DFT results

## MoMgCl₆ in R3̄
r2SCAN results
polycrystalline transverse sound velocity: 2.664 km/s
θD from the mean sound velocity: 308.7 K

## Ga₃BP₄ in P4̄m2
LDA results
polycrystalline transverse sound velocity: 3.938 km/s
θD from the mean sound velocity: 499.7 K